First-principles data

When sodium copper sulfide (Na3Cu7S7) (R3m) is calculated with DFT-PBEsol, the cell volume per atom is 17 Å^3/atom.
When Cs4SnSeCl4 (C2/m) is calculated with DFT-HSE06, the calculated minimum direct band gap is 2.20 eV.
When Ba2La2MnW2O12 (R-3m) is calculated with r2SCAN+U, the magnetic moment per atom is 0.0 μB per atom.
We ran r2SCAN+rVV10 on CrOF (P41212) and found that its density ρ is 4.65 g/cm3 and its energy of cohesion is 5.15 eV/atom.
We ran DFT-r2SCAN on Mn2Be (I4/mcm) and found that its max. atomic moment is 3.24 Bohr magnetons, its saturation magnetic polarisation Js is 0.00 T, its magnitude of the spin polarization at the Fermi level is 0.0 % and its E(lowest non-FM order) − E(FM) is -201 meV per magnetic atom.
When calcium terbium magnesium silicide (CaTb3MgSi3) (P-31m) is calculated with DFT-r2SCAN (remark: 4f moments left out), the magnetic moment per atom is 0.1 μB per atom.
We ran DFT-r2SCAN on cesium manganese oxide (Cs5MnO4) (P-1) and found that its cell volume per atom is 28 Å^3/atom.
We ran DFT-r2SCAN on Ag2MnWO6 (Fm-3m) and found that its max. atomic moment is 2.32 Bohr magnetons, its saturation magnetic polarisation Js is 0.00 T and its E(lowest non-FM order) − E(FM) is -50 meV per magnetic atom.
When yttrium copper oxide (YCu7O12) (Im-3) is calculated with DFT-r2SCAN, the cell volume per atom is 9 Å^3/atom.
When Zn3Al2Se6 (R3) is calculated with DFT-r2SCAN, the density ρ is 4.57 g/cm3, the formation energy with respect to competing phases is 21 meV atom⁻¹ and the energy of cohesion is 3.35 eV/atom.
When RbMn4AsS3 (I4mm) is calculated with DFT-HSE06, the calculated minimum direct band gap is 0.92 eV.
We ran DFT-r2SCAN on plutonium vanadium hydride (PuVH9) (P-6m2) and found that its cell volume per atom is 7 Å^3/atom.
We ran DFT-r2SCAN on LiV2O4 (Fd-3m) (element: Li) and found that its average voltage V_ave on Li uptake is 2.06 V.
We ran DFT-r2SCAN on Cr7Se9Cl3 (P1) and found that its ΔEf is -1.0 eV/atom.
When Pd2TiBO5 (P4/nmm) (without spin polarization) is calculated with DFT-r2SCAN, the cell volume per atom is 10 Å^3/atom.
When TlBC4N4 (I41/a) is calculated with r2SCAN+rVV10, the ΔEf is 0.2 eV/atom.